Relaxed structures from a DFT study of SiHCl3 adsorbed on Si-terminated CoSi2(111) precovered with 2.7 Me-amd per nm²

They can include metastable forms and reference structures, such as a clean host or a free molecule. Learned potentials proposed many of the starting structures, and made any amorphous part.

A slab (C16Cl3Co48H37N8Si97), relaxed in rev-vdW-DF2 with the first 72 atoms held:
209
Lattice="13.1029 0 0 -6.5515 11.3475 0 0 0 32.5" pbc="T T F"
Si 4.368 0 6
Si 10.919 0 6
Si 1.092 1.891 6
Si 7.643 1.891 6
Si -2.184 3.783 6
Si 4.368 3.783 6
Si 1.092 5.674 6
Si 7.643 5.674 6
Si -2.184 7.565 6
Si 4.368 7.565 6
Si -5.46 9.456 6
Si 1.092 9.456 6
Co 2.184 0 6.772
Co 8.735 0 6.772
Co -1.092 1.891 6.772
Co 5.46 1.891 6.772
Co 2.184 3.783 6.772
Co 8.735 3.783 6.772
Co -1.092 5.674 6.772
Co 5.459 5.674 6.772
Co -4.368 7.565 6.772
Co 2.184 7.565 6.772
Co -1.092 9.456 6.772
Co 5.459 9.456 6.772
Si 0 0 7.544
Si 6.551 0 7.544
Si 3.276 1.891 7.544
Si 9.827 1.891 7.544
Si 0 3.783 7.544
Si 6.551 3.783 7.544
Si -3.276 5.674 7.544
Si 3.276 5.674 7.544
Si 0 7.565 7.544
Si 6.551 7.565 7.544
Si -3.276 9.456 7.544
Si 3.276 9.456 7.544
Si 2.184 0 9.088
Si 8.735 0 9.088
Si -1.092 1.891 9.088
Si 5.46 1.891 9.088
Si 2.184 3.783 9.088
Si 8.735 3.783 9.088
Si -1.092 5.674 9.088
Si 5.459 5.674 9.088
Si -4.368 7.565 9.088
Si 2.184 7.565 9.088
Si -1.092 9.456 9.088
Si 5.459 9.456 9.088
Co 0 0 9.861
Co 6.551 0 9.861
Co 3.276 1.891 9.861
Co 9.827 1.891 9.861
Co 0 3.783 9.861
Co 6.551 3.783 9.861
Co -3.276 5.674 9.861
Co 3.276 5.674 9.861
Co 0 7.565 9.861
Co 6.551 7.565 9.861
Co -3.276 9.456 9.861
Co 3.276 9.456 9.861
Si 4.368 0 10.633
Si 10.919 0 10.633
Si 1.092 1.891 10.633
Si 7.643 1.891 10.633
Si -2.184 3.783 10.633
Si 4.368 3.783 10.633
Si 1.092 5.674 10.633
Si 7.643 5.674 10.633
Si -2.184 7.565 10.633
Si 4.368 7.565 10.633
Si -5.46 9.456 10.633
Si 1.092 9.456 10.633
Si 6.576 0.005 12.186
Si 3.244 1.89 12.173
Si 9.837 1.904 12.17
Si -0.014 3.796 12.178
Si 6.576 3.8 12.177
Si 9.833 5.647 12.172
Si 3.262 5.678 12.159
Si 6.549 7.54 12.182
Si -0.024 7.576 12.177
Si -3.279 9.457 12.165
Si 3.286 9.483 12.174
Si -6.529 11.329 12.174
Co 4.371 0.004 12.915
Co 10.95 0.033 12.934
Co 4.365 3.78 12.893
Co 4.327 7.578 12.94
Co 1.053 1.895 12.964
Co 7.664 1.922 12.954
Co 10.906 3.755 13.026
Co 1.094 5.704 12.966
Co 7.683 5.669 13.005
Co -2.229 7.566 12.953
Co 1.11 9.438 12.957
Co 7.661 9.413 12.951
Si 2.181 3.792 13.65
Si -1.103 5.683 13.622
Si 5.447 5.674 13.611
Si -4.364 11.344 13.65
Si 8.749 0.007 13.675
Si 5.459 1.896 13.665
Si -1.102 9.46 13.668
Si 5.467 9.452 13.656
Si -1.081 1.899 13.806
Si 8.747 3.781 13.823
Si 8.737 7.548 13.809
Si 2.176 7.57 13.788
Si 4.376 0.02 15.221
Si 10.976 0.012 15.206
Si 7.626 1.9 15.241
Si 4.367 3.758 15.176
Si 4.296 7.537 15.232
Si -5.395 9.424 15.239
Si 1.066 1.925 15.283
Si -2.158 3.762 15.348
Si 7.726 5.644 15.319
Si 1.159 5.718 15.293
Si -2.229 7.581 15.265
Si 1.106 9.429 15.257
Co 2.191 0.028 15.918
Co 2.214 3.807 15.923
Co -1.043 5.692 15.861
Co 5.501 5.658 15.859
Co 5.468 1.886 15.98
Co 5.469 9.444 15.955
Co -1.086 9.47 15.954
Co 2.191 11.336 15.977
Co 12.004 1.859 16.338
Co 8.756 3.773 16.338
Co 2.21 7.568 16.346
Co 8.738 7.555 16.309
Si 9.791 1.796 16.531
Si 6.458 7.564 16.455
Si 3.282 1.921 16.636
Si 6.459 3.786 16.58
Si -0.083 7.572 16.58
Si 3.348 9.538 16.565
Si -6.462 11.244 16.578
Si -0.011 11.343 16.636
Si 0.042 3.835 16.681
Si 3.376 5.617 16.69
Si -3.127 5.664 16.733
Si -3.227 9.523 16.68
N 8.315 7.704 18.316
H 10.774 0.027 18.407
N 12.057 1.689 18.367
H 7.492 1.958 18.381
N 8.886 3.536 18.36
H 7.436 5.801 18.45
N 2.361 7.733 18.358
H 1.003 9.34 18.417
N 0.061 3.703 18.507
N -2.913 5.429 18.536
N 3.632 5.817 18.494
N -3.502 9.608 18.479
H 4.398 3.884 18.632
H 0.897 5.596 18.688
H -1.958 7.279 18.675
H -2.073 11.104 18.69
C 7.513 6.719 19.045
C -4.388 8.755 19.023
C 11.471 0.55 19.076
C 8.122 2.519 19.083
C -0.381 2.574 19.094
C 9.623 4.351 19.106
C 3.111 6.91 19.083
C 1.681 8.803 19.092
C 4.34 4.794 19.25
H 6.48 7.078 19.224
C -2.939 10.709 19.244
C 0.823 4.671 19.276
C -2.219 6.434 19.328
H 2.893 0.193 19.37
H 5.684 11.161 19.389
H 1.839 4.305 19.482
H 5.372 5.094 19.501
H 2.39 9.545 19.505
H 8.768 1.789 19.602
H 7.455 2.986 19.831
H -1.282 6.052 19.758
H 1.078 8.397 19.924
H 10.901 0.873 19.966
H 7.962 6.469 20.024
H -2.854 6.817 20.146
H 3.812 4.533 20.183
H 0.336 4.909 20.236
H -2.588 10.369 20.229
C -4.905 9.02 20.415
C -0.039 2.348 20.547
C 3.361 7.164 20.547
H 7.15 8.703 20.503
C 9.786 4.111 20.585
H 1.037 2.531 20.697
H 3.537 8.233 20.729
H -4.846 10.089 20.651
H 9.969 3.047 20.789
H -0.258 1.326 20.867
H 4.231 6.603 20.908
H -2.491 4.696 21.002
H 8.865 4.386 21.127
H -0.58 3.041 21.211
H 2.489 6.872 21.158
H -4.326 8.476 21.181
Cl 5.611 1.29 21.393
Cl 2.061 11.31 22.047
Cl -0.67 9.394 22.19
Si 0.07 11.275 22.525
H 6.465 0.255 23.955

A slab (C16Cl3Co48H37N8Si97), relaxed in rev-vdW-DF2 with the first 72 atoms held:
209
Lattice="13.1029 0 0 -6.5515 11.3475 0 0 0 32.5" pbc="T T F"
Si 4.368 0 6
Si 10.919 0 6
Si 1.092 1.891 6
Si 7.643 1.891 6
Si -2.184 3.783 6
Si 4.368 3.783 6
Si 1.092 5.674 6
Si 7.643 5.674 6
Si -2.184 7.565 6
Si 4.368 7.565 6
Si -5.46 9.456 6
Si 1.092 9.456 6
Co 2.184 0 6.772
Co 8.735 0 6.772
Co -1.092 1.891 6.772
Co 5.46 1.891 6.772
Co 2.184 3.783 6.772
Co 8.735 3.783 6.772
Co -1.092 5.674 6.772
Co 5.459 5.674 6.772
Co -4.368 7.565 6.772
Co 2.184 7.565 6.772
Co -1.092 9.456 6.772
Co 5.459 9.456 6.772
Si 0 0 7.544
Si 6.551 0 7.544
Si 3.276 1.891 7.544
Si 9.827 1.891 7.544
Si 0 3.783 7.544
Si 6.551 3.783 7.544
Si -3.276 5.674 7.544
Si 3.276 5.674 7.544
Si 0 7.565 7.544
Si 6.551 7.565 7.544
Si -3.276 9.456 7.544
Si 3.276 9.456 7.544
Si 2.184 0 9.088
Si 8.735 0 9.088
Si -1.092 1.891 9.088
Si 5.46 1.891 9.088
Si 2.184 3.783 9.088
Si 8.735 3.783 9.088
Si -1.092 5.674 9.088
Si 5.459 5.674 9.088
Si -4.368 7.565 9.088
Si 2.184 7.565 9.088
Si -1.092 9.456 9.088
Si 5.459 9.456 9.088
Co 0 0 9.861
Co 6.551 0 9.861
Co 3.276 1.891 9.861
Co 9.827 1.891 9.861
Co 0 3.783 9.861
Co 6.551 3.783 9.861
Co -3.276 5.674 9.861
Co 3.276 5.674 9.861
Co 0 7.565 9.861
Co 6.551 7.565 9.861
Co -3.276 9.456 9.861
Co 3.276 9.456 9.861
Si 4.368 0 10.633
Si 10.919 0 10.633
Si 1.092 1.891 10.633
Si 7.643 1.891 10.633
Si -2.184 3.783 10.633
Si 4.368 3.783 10.633
Si 1.092 5.674 10.633
Si 7.643 5.674 10.633
Si -2.184 7.565 10.633
Si 4.368 7.565 10.633
Si -5.46 9.456 10.633
Si 1.092 9.456 10.633
Si 0.014 0.019 12.175
Si 6.565 0.019 12.178
Si 3.299 1.884 12.171
Si 9.823 1.88 12.172
Si -0.033 3.784 12.171
Si 6.525 3.78 12.18
Si -3.272 5.7 12.179
Si 3.285 5.686 12.171
Si 6.564 7.538 12.178
Si 0.009 7.55 12.178
Si -3.275 9.464 12.173
Si 3.262 9.457 12.175
Co 1.113 1.934 12.943
Co 1.102 5.637 12.938
Co 4.39 7.579 12.946
Co 7.631 9.449 12.916
Co 4.382 11.336 12.939
Co 7.648 1.916 12.969
Co 4.337 3.796 12.965
Co 10.87 3.793 12.953
Co 7.655 5.638 12.964
Co -2.168 7.599 12.954
Co 1.066 9.454 12.959
Co -2.159 11.331 12.97
Si 2.184 0.005 13.627
Si -1.092 1.898 13.639
Si 2.19 7.559 13.643
Si 8.741 0.002 13.662
Si 5.456 1.901 13.683
Si -1.094 5.674 13.67
Si 5.455 5.675 13.711
Si 8.729 7.561 13.687
Si 5.467 9.463 13.738
Si 2.192 3.786 13.784
Si 8.72 3.768 13.806
Si -1.081 9.465 13.798
Si 1.162 1.931 15.244
Si 10.838 3.755 15.249
Si 1.111 5.623 15.222
Si -2.169 7.607 15.236
Si 4.391 7.614 15.236
Si 7.62 9.436 15.191
Si 7.67 1.907 15.302
Si 4.315 3.782 15.274
Si 7.649 5.6 15.258
Si 1.045 9.48 15.287
Si -2.119 11.311 15.299
Si 4.397 11.319 15.251
Co -1.063 1.891 15.903
Co 2.163 7.565 15.905
Co -4.333 11.325 15.882
Co 2.209 11.333 15.927
Co 5.462 1.891 15.955
Co -1.108 5.66 15.966
Co 5.451 5.687 16.03
Co 8.704 7.541 15.999
Co 5.506 9.484 16.138
Co 2.18 3.806 16.324
Co 8.727 3.766 16.351
Co -1.086 9.437 16.353
Si 0.075 0.091 16.538
Si -0.113 3.767 16.555
Si -3.23 5.744 16.562
Si 3.317 5.783 16.612
Si 0.057 7.466 16.554
Si -3.372 9.445 16.551
Si 6.603 0.05 16.742
Si 3.297 1.84 16.705
Si 9.882 1.815 16.694
Si 6.432 3.768 16.653
Si 6.561 7.505 16.68
Si 3.276 9.45 16.653
N 5.896 8.761 18.059
N 1.866 3.798 18.331
H 1.11 5.756 18.334
H -2.233 7.523 18.345
H -5.254 9.531 18.255
N 8.905 3.95 18.369
N 3.585 8.867 18.428
N -1.115 9.302 18.382
N 2.927 1.76 18.501
N 10.107 1.993 18.499
H 7.553 5.555 18.469
H 10.959 0.104 18.581
H -2.773 11.219 18.611
N -0.011 11.312 18.575
H 7.326 1.884 18.677
C 4.775 8.494 18.845
H 1.555 9.12 18.764
C 7 9.275 18.902
C 1.27 4.933 19.041
C 2.209 2.747 19.065
C 9.638 3.108 19.089
C 8.303 5.065 19.105
C -1.736 8.174 19.075
C 10.837 0.978 19.238
C -0.562 10.229 19.155
C 3.31 0.6 19.284
C 2.42 8.707 19.296
C 7.073 1.064 19.362
H 9.05 5.832 19.386
H 6.674 10.188 19.434
H 11.849 1.319 19.524
H 0.285 4.691 19.481
H 2.211 7.648 19.51
H -0.992 7.557 19.615
H 7.351 8.527 19.633
H 2.438 0.105 19.747
H 1.942 5.295 19.841
H -2.501 8.51 19.799
H 7.986 0.777 19.913
Cl 4.95 4.186 20.012
H 7.799 4.717 20.021
H 10.291 0.654 20.142
H 4.031 0.868 20.078
H 6.327 1.453 20.076
H 5.853 7.202 20.179
C 4.942 7.812 20.172
H 2.569 9.252 20.244
H 4.085 7.156 20.372
C 1.785 2.578 20.501
C 9.937 3.369 20.543
H 0.998 1.804 20.553
H 10.168 4.432 20.702
C -0.545 10.078 20.655
H 10.79 2.775 20.889
H 1.386 3.496 20.937
H -0.158 9.087 20.939
H 5.006 8.537 21.003
H 2.616 2.224 21.128
H -1.564 10.147 21.07
H 0.074 10.84 21.138
H 9.07 3.127 21.182
Si 4.939 4.179 22.044
H 4.809 2.803 22.57
Cl 6.687 4.986 22.763
Cl 3.373 5.304 22.759

A slab (C16Cl3Co48H37N8Si97), relaxed in rev-vdW-DF2 with the first 72 atoms held:
209
Lattice="13.1029 0 0 -6.5515 11.3475 0 0 0 32.5" pbc="T T F"
Si 4.368 0 6
Si 10.919 0 6
Si 1.092 1.891 6
Si 7.643 1.891 6
Si -2.184 3.783 6
Si 4.368 3.783 6
Si 1.092 5.674 6
Si 7.643 5.674 6
Si -2.184 7.565 6
Si 4.368 7.565 6
Si -5.46 9.456 6
Si 1.092 9.456 6
Co 2.184 0 6.772
Co 8.735 0 6.772
Co -1.092 1.891 6.772
Co 5.46 1.891 6.772
Co 2.184 3.783 6.772
Co 8.735 3.783 6.772
Co -1.092 5.674 6.772
Co 5.459 5.674 6.772
Co -4.368 7.565 6.772
Co 2.184 7.565 6.772
Co -1.092 9.456 6.772
Co 5.459 9.456 6.772
Si 0 0 7.544
Si 6.551 0 7.544
Si 3.276 1.891 7.544
Si 9.827 1.891 7.544
Si 0 3.783 7.544
Si 6.551 3.783 7.544
Si -3.276 5.674 7.544
Si 3.276 5.674 7.544
Si 0 7.565 7.544
Si 6.551 7.565 7.544
Si -3.276 9.456 7.544
Si 3.276 9.456 7.544
Si 2.184 0 9.088
Si 8.735 0 9.088
Si -1.092 1.891 9.088
Si 5.46 1.891 9.088
Si 2.184 3.783 9.088
Si 8.735 3.783 9.088
Si -1.092 5.674 9.088
Si 5.459 5.674 9.088
Si -4.368 7.565 9.088
Si 2.184 7.565 9.088
Si -1.092 9.456 9.088
Si 5.459 9.456 9.088
Co 0 0 9.861
Co 6.551 0 9.861
Co 3.276 1.891 9.861
Co 9.827 1.891 9.861
Co 0 3.783 9.861
Co 6.551 3.783 9.861
Co -3.276 5.674 9.861
Co 3.276 5.674 9.861
Co 0 7.565 9.861
Co 6.551 7.565 9.861
Co -3.276 9.456 9.861
Co 3.276 9.456 9.861
Si 4.368 0 10.633
Si 10.919 0 10.633
Si 1.092 1.891 10.633
Si 7.643 1.891 10.633
Si -2.184 3.783 10.633
Si 4.368 3.783 10.633
Si 1.092 5.674 10.633
Si 7.643 5.674 10.633
Si -2.184 7.565 10.633
Si 4.368 7.565 10.633
Si -5.46 9.456 10.633
Si 1.092 9.456 10.633
Si 0.02 0.014 12.178
Si 6.561 0.008 12.176
Si 3.297 1.881 12.171
Si 9.826 1.881 12.176
Si -0.019 3.786 12.17
Si 6.526 3.784 12.182
Si -3.271 5.701 12.181
Si 3.281 5.688 12.173
Si 0.009 7.551 12.181
Si 6.557 7.551 12.175
Si -3.274 9.458 12.176
Si 3.258 9.46 12.178
Co 1.117 1.929 12.947
Co 7.645 1.904 12.943
Co 10.886 3.795 12.943
Co 1.101 5.643 12.946
Co 7.646 5.658 12.944
Co 4.385 7.584 12.945
Co 7.637 9.443 12.925
Co 4.385 11.336 12.935
Co 4.333 3.795 12.963
Co -2.166 7.595 12.966
Co 1.066 9.456 12.966
Co -2.163 11.324 12.969
Si 2.184 0.001 13.642
Si -1.089 1.9 13.637
Si 8.744 0.006 13.681
Si 5.457 1.898 13.668
Si -1.093 5.671 13.689
Si 5.455 5.677 13.703
Si 2.188 7.562 13.656
Si 8.733 7.554 13.707
Si 5.47 9.465 13.74
Si 2.188 3.787 13.788
Si 8.718 3.775 13.759
Si -1.08 9.461 13.812
Si 10.846 3.776 15.229
Si 1.107 5.633 15.233
Si 7.652 5.625 15.229
Si 4.389 7.623 15.232
Si 7.633 9.42 15.204
Si 4.402 11.32 15.244
Si 1.157 1.928 15.251
Si 7.652 1.897 15.261
Si 4.314 3.775 15.271
Si -2.159 7.602 15.255
Si 1.057 9.496 15.294
Si -2.132 11.298 15.294
Co -1.066 1.892 15.9
Co 5.447 1.872 15.936
Co 2.167 7.581 15.923
Co -4.339 11.319 15.903
Co 8.775 0.008 15.961
Co -1.11 5.661 15.999
Co 5.449 5.69 16.015
Co 8.733 7.516 16.034
Co 5.506 9.481 16.138
Co 8.684 3.768 16.166
Co 2.181 3.807 16.326
Co -1.08 9.45 16.368
Si 0.066 0.089 16.546
Si 6.432 3.748 16.614
Si -0.111 3.766 16.566
Si 3.321 5.788 16.595
Si 0.056 7.47 16.575
Si -3.372 9.44 16.576
Si 6.615 0.063 16.739
Si 3.29 1.833 16.705
Si 9.858 1.868 16.661
Si -3.233 5.687 16.685
Si 6.573 7.503 16.664
Si 3.282 9.477 16.679
N 5.904 8.697 18.031
N 9.158 4.452 18.071
N 2.014 3.861 18.343
H 1.162 5.783 18.343
H 7.525 5.756 18.317
H -5.266 9.493 18.308
N 10.25 2.412 18.431
H -2.183 7.549 18.372
N 3.601 8.838 18.444
N -1.083 9.338 18.396
N 3.05 1.814 18.523
H 7.544 1.83 18.618
H -2.715 11.248 18.6
N 0.05 11.331 18.573
H 10.948 0.493 18.822
C 10 3.64 18.832
C 4.774 8.367 18.798
H 1.571 9.069 18.811
C 8.181 5.14 18.947
C 6.947 9.271 18.912
C 2.434 2.858 19.103
C 1.42 4.988 19.053
C -1.729 8.232 19.1
C -0.512 10.261 19.162
C 3.431 0.645 19.294
C 7.224 1.056 19.33
C 11.022 1.495 19.271
H -1.015 1.772 19.297
C 2.451 8.668 19.328
H 6.58 10.208 19.367
H 7.56 4.397 19.479
H 0.489 4.705 19.578
H 2.257 7.611 19.56
H 8.674 5.804 19.677
H -1.008 7.647 19.702
H 7.246 8.567 19.708
H 2.561 0.181 19.794
H 2.119 5.408 19.802
H -2.536 8.589 19.768
H 8.117 0.711 19.884
H 4.185 6.65 19.913
H 4.199 0.883 20.049
H 6.518 1.528 20.037
H -2.383 5.271 20.019
H 5.918 7.023 20.029
C 4.918 7.47 19.994
C 10.609 4.182 20.094
H 10.613 1.469 20.295
H -1.5 3.744 20.257
H 2.617 9.222 20.27
C 2.238 2.89 20.598
C -0.494 10.116 20.664
H 1.18 3.067 20.85
H 4.729 7.997 20.944
H -0.011 9.168 20.949
H 2.812 3.719 21.045
H 9.996 3.961 20.986
H 2.554 1.961 21.079
H -1.519 10.086 21.066
H 0.044 10.935 21.15
Cl 0.037 6.228 22.194
Cl -3.169 7.157 22.466
Si -1.344 7.151 23.39
H -0.92 8.54 23.648
Cl -1.486 6.136 25.159

A slab (C16Cl3Co48H37N8Si97), relaxed in rev-vdW-DF2 with the first 72 atoms held:
209
Lattice="13.1029 0 0 -6.5515 11.3475 0 0 0 32.5" pbc="T T F"
Si 4.368 0 6
Si 10.919 0 6
Si 1.092 1.891 6
Si 7.643 1.891 6
Si -2.184 3.783 6
Si 4.368 3.783 6
Si 1.092 5.674 6
Si 7.643 5.674 6
Si -2.184 7.565 6
Si 4.368 7.565 6
Si -5.46 9.456 6
Si 1.092 9.456 6
Co 2.184 0 6.772
Co 8.735 0 6.772
Co -1.092 1.891 6.772
Co 5.46 1.891 6.772
Co 2.184 3.783 6.772
Co 8.735 3.783 6.772
Co -1.092 5.674 6.772
Co 5.459 5.674 6.772
Co -4.368 7.565 6.772
Co 2.184 7.565 6.772
Co -1.092 9.456 6.772
Co 5.459 9.456 6.772
Si 0 0 7.544
Si 6.551 0 7.544
Si 3.276 1.891 7.544
Si 9.827 1.891 7.544
Si 0 3.783 7.544
Si 6.551 3.783 7.544
Si -3.276 5.674 7.544
Si 3.276 5.674 7.544
Si 0 7.565 7.544
Si 6.551 7.565 7.544
Si -3.276 9.456 7.544
Si 3.276 9.456 7.544
Si 2.184 0 9.088
Si 8.735 0 9.088
Si -1.092 1.891 9.088
Si 5.46 1.891 9.088
Si 2.184 3.783 9.088
Si 8.735 3.783 9.088
Si -1.092 5.674 9.088
Si 5.459 5.674 9.088
Si -4.368 7.565 9.088
Si 2.184 7.565 9.088
Si -1.092 9.456 9.088
Si 5.459 9.456 9.088
Co 0 0 9.861
Co 6.551 0 9.861
Co 3.276 1.891 9.861
Co 9.827 1.891 9.861
Co 0 3.783 9.861
Co 6.551 3.783 9.861
Co -3.276 5.674 9.861
Co 3.276 5.674 9.861
Co 0 7.565 9.861
Co 6.551 7.565 9.861
Co -3.276 9.456 9.861
Co 3.276 9.456 9.861
Si 4.368 0 10.633
Si 10.919 0 10.633
Si 1.092 1.891 10.633
Si 7.643 1.891 10.633
Si -2.184 3.783 10.633
Si 4.368 3.783 10.633
Si 1.092 5.674 10.633
Si 7.643 5.674 10.633
Si -2.184 7.565 10.633
Si 4.368 7.565 10.633
Si -5.46 9.456 10.633
Si 1.092 9.456 10.633
Si 0.016 0.018 12.176
Si 6.564 0.017 12.177
Si 3.295 1.88 12.17
Si 9.825 1.881 12.173
Si -0.032 3.784 12.172
Si 6.525 3.781 12.18
Si -3.27 5.699 12.179
Si 3.282 5.686 12.171
Si 0.009 7.55 12.178
Si 6.564 7.541 12.178
Si -3.275 9.463 12.174
Si 3.26 9.458 12.175
Co 1.113 1.93 12.945
Co 1.101 5.638 12.942
Co 4.387 7.581 12.942
Co 7.633 9.449 12.918
Co 4.383 11.337 12.937
Co 7.649 1.915 12.966
Co 4.332 3.793 12.961
Co 10.872 3.793 12.956
Co 7.655 5.64 12.961
Co -2.167 7.598 12.954
Co 1.065 9.453 12.962
Co -2.162 11.327 12.972
Si 2.184 0.005 13.641
Si -1.092 1.898 13.643
Si 2.188 7.56 13.65
Si 8.742 0.003 13.663
Si 5.455 1.899 13.671
Si -1.095 5.674 13.675
Si 5.454 5.674 13.697
Si 8.731 7.561 13.686
Si 5.468 9.464 13.735
Si 2.187 3.784 13.784
Si 8.722 3.768 13.803
Si -1.083 9.463 13.802
Si 1.154 1.929 15.249
Si 1.108 5.624 15.226
Si -2.168 7.605 15.239
Si 4.389 7.618 15.226
Si 7.624 9.438 15.194
Si 4.401 11.318 15.249
Si 7.673 1.904 15.297
Si 4.31 3.772 15.268
Si 10.84 3.758 15.255
Si 7.653 5.597 15.253
Si 1.046 9.482 15.288
Si -2.124 11.304 15.3
Co -1.066 1.889 15.907
Co 5.464 1.883 15.937
Co 2.165 7.57 15.917
Co -4.334 11.327 15.903
Co 2.213 11.337 15.929
Co -1.107 5.66 15.973
Co 5.447 5.683 16.008
Co 8.71 7.538 15.997
Co 5.503 9.478 16.13
Co 2.174 3.803 16.325
Co 8.715 3.768 16.34
Co -1.088 9.435 16.359
Si 0.071 0.088 16.556
Si -0.116 3.764 16.573
Si 6.421 3.764 16.636
Si -3.23 5.741 16.58
Si 3.318 5.779 16.588
Si 0.054 7.467 16.558
Si -3.377 9.443 16.569
Si 6.607 0.047 16.737
Si 3.299 1.839 16.702
Si 9.882 1.824 16.694
Si 6.568 7.495 16.652
Si 3.277 9.465 16.665
N 5.895 8.671 18.01
N 2.024 3.87 18.343
H 1.122 5.769 18.339
H -5.261 9.427 18.317
N 8.858 3.96 18.362
H 7.522 5.577 18.413
H -2.229 7.527 18.363
N 3.596 8.821 18.431
N -1.102 9.302 18.388
N 3.086 1.835 18.52
N 10.091 2.023 18.5
H 10.961 0.141 18.598
H -2.709 11.255 18.594
N 0.007 11.31 18.569
H 7.352 1.876 18.652
C 4.762 8.326 18.771
H 1.572 9.078 18.816
C 6.929 9.241 18.901
C 2.478 2.883 19.103
C 9.593 3.124 19.089
C 1.385 4.976 19.051
C 8.174 5.023 19.101
C -1.724 8.178 19.087
C 10.835 1.023 19.244
C -0.539 10.227 19.155
C 3.438 0.655 19.287
C 7.087 1.069 19.348
C 2.449 8.658 19.322
H 6.571 10.2 19.315
H 11.847 1.381 19.512
H 8.879 5.75 19.545
H 2.244 7.602 19.545
H 0.449 4.659 19.55
H -0.98 7.559 19.625
H 7.187 8.554 19.725
H 2.553 0.199 19.765
H 2.052 5.41 19.818
H 4.201 6.531 19.755
H -2.483 8.521 19.816
H 7.991 0.786 19.913
H 7.539 4.608 19.907
C 4.895 7.373 19.922
H 6.335 1.475 20.05
H 5.909 6.962 19.977
H 4.195 0.871 20.059
H 10.303 0.706 20.157
H 2.632 9.201 20.266
C 2.338 2.943 20.602
C 9.848 3.375 20.552
H 10.074 4.436 20.726
C -0.51 10.077 20.656
H 0.386 0.556 20.893
H 10.689 2.78 20.924
H 1.288 3.091 20.897
H 4.642 7.836 20.89
H -0.12 9.088 20.937
H 2.902 3.8 21.005
H 2.712 2.039 21.091
H -1.525 10.147 21.078
H 0.112 10.841 21.132
H 8.961 3.129 21.161
Si -6.223 11.26 22.218
Cl -4.719 9.882 22.387
Cl 5.069 10.329 22.454
Cl 0.536 1.329 23.681
